DFT results

Task: estimate the rev-vdW-DF2//r2SCAN+rVV10 result for the etch step (*O)3Si(CH3) + HF(g) + NH3(g) → (*O)3SiF + CH4(g) + NH3(g) (HF replacing CH3, with NH3 as the proton's relay) on amorphous SiO2 with 4.1 Si-CH3 per nm² (at the Si that starts bonded to O at 1.62, O at 1.64, O at 1.67 and C at 1.85 Å, whose 1.85 Å bond breaks, 1.45 nm² cell) (remark: r2SCAN+rVV10 missed its lab check on barriers; a lower path may exist; may include the release of crowding strain; one patch of a glass that a learned potential made; one site of one small amorphous model).
Answer: activation barrier (from the adsorbed state) 2.13 eV, transition-state energy (relative to the separated reactants) 1.05 eV and reverse barrier (from the adsorbed products) 3.03 eV